First-principles data

The point defect Cl_S in galena (lead sulfide) was studied in DFT-HSE06, where its distance between Cl and its nearest neighbor Pb in the +1 charge state equals 3.12 Å and its Cl off-site displacement, q = +1 equals 0.00 Å.